DFT results

compound & space group & case & measured & functional & result \\
\hline
SnGeSi12 & R3m, rhombohedral & (0001) biaxial strain, ε = -0.75% & - & PBEsol & cell parameter a 3.873 angstrom; lattice parameter c 67.44 angstrom; ρ 3.005 g/cm3; average nearest-neighbor distance 2.364 angstrom; shortest Sn–neighbor distance in the first coordination shell 2.492 angstrom; distance from Sn to its farthest first-shell neighbor 2.581 angstrom \\
HfZr2TiO8 (hafnium zirconium titanium oxide) & C222, orthorhombic & (001) biaxial strain, ε = +1% & - & r2SCAN & cell parameter a 5.630 angstrom; lattice parameter b 10.52 angstrom; lattice parameter c 5.513 angstrom; ρ 5.462 g/cm3; average nearest-neighbor distance 2.015 angstrom; shortest Ti–neighbor distance in the first coordination shell 1.968 angstrom \\
SnO2 & I4/m & -1.6% uniaxial strain along [001] & unstrained SnO2 (P42/mnm): density = 7 g/cm³ (288 to 298 K) & PBE & cell parameter a 10.87 angstrom; lattice parameter c 3.182 angstrom; ρ 5.327 g/cm3; average nearest-neighbor distance 2.085 angstrom; shortest Sn–neighbor distance in the first coordination shell 2.082 angstrom; distance from Sn to its farthest first-shell neighbor 2.155 angstrom \\
NaScAl4 intermetallic & Pm, monoclinic & - & - & PBEsol & cell parameter a 4.926 angstrom; lattice parameter b 3.131 angstrom; lattice parameter c 7.788 angstrom; ρ 2.548 g/cm3; average nearest-neighbor distance 2.834 angstrom; conventional unit cell angle β 107.4 ° \\
YScAl2N4 (yttrium scandium aluminum nitride) & Pmm2, orthorhombic & (001) biaxial strain, ε = -1% & - & PBE & cell parameter a 3.048 angstrom; lattice parameter b 4.546 angstrom; lattice parameter c 6.217 angstrom; ρ 4.700 g/cm3; average nearest-neighbor distance 2.102 angstrom; shortest N–neighbor distance in the first coordination shell 2.021 angstrom \\
AgCu5Sn2 & Pm & - & - & LDA & cell parameter a 4.828 angstrom; lattice parameter b 4.282 angstrom; lattice parameter c 5.479 angstrom; ρ 9.721 g/cm3; average nearest-neighbor distance 2.598 angstrom; conventional unit cell angle β 91.09 ° \\
In8TeSeS6 & Cm, monoclinic & (010) biaxial strain, ε = -1.5% & - & PBE & cell parameter a 9.902 angstrom; lattice parameter b 8.201 angstrom; lattice parameter c 11.69 angstrom; ρ 5.044 g/cm3; average nearest-neighbor distance 2.567 angstrom; shortest Se–neighbor distance in the first coordination shell 2.653 angstrom \\
TiWRh2 intermetallic & P4/mmm, tetragonal & (001) biaxial strain, ε = -0.8% & - & PBEsol & cell parameter a 2.760 angstrom; lattice parameter c 7.513 angstrom; ρ 12.70 g/cm3; average nearest-neighbor distance 2.706 angstrom; shortest Ti–neighbor distance in the first coordination shell 2.703 angstrom; distance from Ti to its farthest first-shell neighbor 2.760 angstrom \\